BEEF-vdW run on tetragonal CaMgAu2Ga (I-4m2) (remark: without LO-TO splitting) finished: highest-frequency Γ mode without LO–TO splitting = 244 cm-1
r²SCAN run on tetragonal YMo2Al4 (I4/mmm) finished: electrical resistivity at 300 K = 23.3 μΩ cm
r²SCAN run on In3Ga2Al2P7 (R3m) (remark: without LO-TO splitting) finished: highest-frequency Γ mode without LO–TO splitting = 460 cm-1
PET-MAD-S 1.6 (machine-learned potential) run on HfAuAl (P-6m2) finished: compression modulus = 144 GPa